{"compound": "Sn2OF5", "space_group": "C2/m", "method": "DD-r²SCANH", "calculated largest energy gap near the Fermi level [eV]": 5.032, "calculated energy of the lowest unoccupied state relative to the highest occupied state [eV]": 5.032}
{"compound": "Mo2NbS8Ta", "space_group": "Pmm2", "system": "Fe atom occupying a Nb lattice site, 1/4 substitution", "method": "r2SCAN meta-GGA", "D(E) averaged from about 0.4 eV below to about 0.4 eV above EF [states/eV per atom]": 0.233}
{"compound": "C5HfTi4 (110)", "space_group": "I4/mmm", "system": "film thickness 4.4 Å", "method": "PET-MAD-S 1.6 (machine-learned potential)", "surface energy per unit area [J/m²]": 1.96}
{"compound": "LiS2Y", "space_group": "I4_1/amd", "system": "neutral Y vacancy, supercell size: 32 atoms", "method": "HISS", "remark": "doubtful", "total spin moment per cell [Bohr magnetons]": 3}
{"compound": "Ag3AsSe4", "space_group": "P-43m", "method": "r²SCAN-L", "D(E) averaged from about 0.4 eV below to about 0.4 eV above EF [states/eV per atom]": 0.420}
{"compound": "TeTi", "space_group": "P4/nmm", "system": "neutral Ti interstitial, supercell size: 32 atoms", "method": "HSEsol", "D(E) averaged from about 0.4 eV below to about 0.4 eV above EF [states/eV per atom]": 0.518}
{"compound": "AlLa3Mg", "system": "(001) slab, thickness ≈ 11 Å, indexed as {110} in the underlying tetragonal cell", "method": "HSEsol", "D(E) averaged from about 0.2 eV below to about 0.2 eV above EF [states/eV per atom]": 0.724}
{"compound": "AsCMo3", "space_group": "Cmcm", "method": "r²SCAN+D3(BJ)-ATM", "formation energy per atom [eV/atom]": -0.12}
{"compound": "Br3PbTl", "space_group": "Cmcm", "system": "Se atom occupying a Br lattice site (2-fold site), 1/18 substitution", "method": "DFT (PBEsol)", "ΔE_sub [eV]": 2.25}
{"compound": "BiNaO6Sc2", "space_group": "R3", "system": "neutral O vacancy (4-fold site), supercell size: 40 atoms", "method": "DFT (PBEsol)", "remark": "doubtful", "calculated largest energy gap near the Fermi level [eV]": 1.292}
{"compound": "Cd2MgSe3 (11-20)", "space_group": "P-3m1", "system": "film thickness 7.9 Å", "method": "PET-OMAD-S (machine-learned potential)", "surface energy per unit area [J/m²]": 0.57}
{"compound": "Cu2MnRh5", "space_group": "I4/mmm", "method": "r2SCAN meta-GGA", "D(E) averaged from about 0.2 eV below to about 0.2 eV above EF [states/eV per atom]": 1.102, "spin polarization ratio near the Fermi energy [%]": 40.06, "max. atomic spin moment ms [Bohr magnetons]": 3.708}
{"compound": "SrRh4Si3", "space_group": "P4/mmm", "system": "neutral Si vacancy (8-fold site), 32-atom cell", "method": "HSE12s", "D(E) averaged from about 0.4 eV below to about 0.4 eV above EF [states/eV per atom]": 0.311}
{"compound": "Al2InP3", "space_group": "R3", "system": "Ge atom occupying an Al lattice site (site 1 of 2), 1/16 substitution", "method": "SevenNet-0 (machine-learned potential)", "ΔE_sub [eV]": 1.16}
{"compound": "BCNa (11-20)", "space_group": "P6_3/mmc", "system": "film thickness 5.6 Å", "method": "optB88-vdW", "conduction band minimum below the vacuum level [eV]": 1.73}
{"compound": "BaIr2Sn2", "space_group": "Fddd", "method": "r²SCAN+D3(BJ)", "cell volume per atom [A^3/atom]": 25.0}